{"compound": "CsYSTe", "space_group": "R3m", "method": "DFT (PBEsol)", "bulk modulus [GPa]": 37}
{"compound": "AgAl6", "space_group": "C2/m", "method": "EAM (force field)", "bulk modulus [GPa]": 88}
{"compound": "HfZrTi2N2", "space_group": "Pm", "method": "DFT (PBEsol)", "bulk modulus [GPa]": 201}
{"compound": "SrO₂", "space_group": "C2/c", "method": "DFT (PBEsol)", "bulk modulus [GPa]": 75}
{"compound": "AlB₄Sb₅", "space_group": "R3m", "method": "DFT (PBEsol)", "bulk modulus [GPa]": 84}
{"compound": "Cu₂ZrSe₃", "space_group": "C2/m", "method": "DFT (PBEsol)", "bulk modulus [GPa]": 54}
{"compound": "BaSn₂S₃", "space_group": "C2/c", "method": "DFT (PBEsol)", "bulk modulus [GPa]": 20}
{"compound": "Zr₃RhPd₂Al₃", "space_group": "P-62m", "method": "SevenNet-0 (machine-learned potential)", "remark": "doubtful: it relaxed to a cell whose proportions differ from the given one's by over 8%", "bulk modulus [GPa]": 133}
{"compound": "Sc₅AuS₈", "space_group": "F-43m", "method": "PET-OMAD-S+D3(BJ) (machine-learned potential)", "bulk modulus [GPa]": 81}
{"compound": "ZrZnGa2", "space_group": "P4/mmm", "method": "DFT (PBEsol)", "bulk modulus [GPa]": 114}
{"compound": "ScFBrI", "space_group": "R3m", "method": "vdW-DF-C09", "bulk modulus [GPa]": 42}
{"compound": "PdNiBr₆", "space_group": "R-3", "method": "DFT (PBEsol)", "remark": "not the ground state; doubtful", "bulk modulus [GPa]": 26}
{"compound": "Hg₃STe₂", "space_group": "C2", "method": "MACE-MPA-0 (machine-learned potential)", "bulk modulus [GPa]": 16}
{"compound": "Ca₂MgS₃", "space_group": "P-3m1", "method": "DFT (PBEsol)", "bulk modulus [GPa]": 66}
{"compound": "ZrPdGe", "space_group": "P-6m2", "method": "DFT (PBEsol)", "bulk modulus [GPa]": 159}
{"compound": "Zr₃As", "space_group": "Pm-3n", "method": "optPBE-vdW", "bulk modulus [GPa]": 104}
{"compound": "Y2ScAu3O6", "space_group": "C2/m", "method": "MACE-MPA-0 (machine-learned potential)", "bulk modulus [GPa]": 115}
{"compound": "W₅Pt", "space_group": "Cmmm", "method": "DFT (PBEsol)", "bulk modulus [GPa]": 316}
{"compound": "MgZn₃Si₂S₈", "space_group": "R-3m", "method": "PET-OMat-S (machine-learned potential)", "bulk modulus [GPa]": 79}
{"compound": "MgGeAs₂", "space_group": "I-42d", "method": "PET-OMAD-S (machine-learned potential)", "bulk modulus [GPa]": 55}
{"compound": "Na₂ThCl₆", "space_group": "P-31m", "method": "HSE06+D3(BJ)", "bulk modulus [GPa]": 15}
{"compound": "Y₆Zn₂AlIn₃", "space_group": "I4mm", "method": "DFT (PBEsol)", "bulk modulus [GPa]": 67}
{"compound": "Sn₂Ge₄SiC", "space_group": "Fmm2", "method": "HSE06 hybrid DFT", "bulk modulus [GPa]": 81}
{"compound": "CdAgBi", "space_group": "P6₃mc", "method": "r2SCAN meta-GGA", "bulk modulus [GPa]": 57}